{"compound": "vacancy-compensated B-doped ZrO₂ in the antipolar Pbca structure, 12.5% B on cation sites, 3.12% V_O on O sites", "system": "zero pressure, one Zr₂₈B₄O₆₂ SQS", "method": "r2SCAN+rVV10", "effective coordination number of B": 3.0, "mean bond length of B [Å]": 1.386, "effective coordination number of Zr": 6.5, "mean bond length of Zr [Å]": 2.137, "effective coordination number of O": 2.8, "mean bond length of O [Å]": 1.984}
{"compound": "HfO₂:B (12.5 cat%) in the monoclinic P21/c phase with compensating V_O on 3.12% of sites", "system": "zero pressure, one Hf₂₈B₄O₆₂ SQS", "method": "r2SCAN+rVV10", "effective coordination number of B": 3.0, "mean bond length of B [Å]": 1.383, "effective coordination number of Hf": 6.5, "mean bond length of Hf [Å]": 2.116, "effective coordination number of O": 2.9, "mean bond length of O [Å]": 1.971}